First-principles data

Calculations on the reaction SiH2* → SiH* + H* (decomposition of an adsorbed fragment; the group's H moves to a surface Si atom that is bonded to its site) bridging neighbouring atoms of two dimers in one row (Si and Si) on otherwise clean Si(001)-2×1 with in-plane strain ε∥ = −1.5% (2.29 nm² simulation cell) with rev-vdW-DF2//r2SCAN+rVV10 (remark: r2SCAN+rVV10 missed its lab check on barriers; a spin crossing wasn't calculated; a state with two lone dangling bonds may have a lower, spin-polarized form; its electronic state is in doubt) yield an activation energy of the reverse reaction of 0.65 eV.
Calculations on vacancy-mediated migration of Co in hexagonal TaSi2 (tantalum disilicide) [P6222, #180] (occupying the Si lattice site, associated with a missing Si atom) with r2SCAN (remark: not checked against measurements; activation energies built on it missed their lab check) yield a diffusion barrier along [001] of 0.76 eV, an upper limit on the migration energy for diffusion in all three dimensions of 1.11 eV and a highest saddle-point energy for solute jumps, relative to the most stable solute–vacancy pair of 0.76 eV.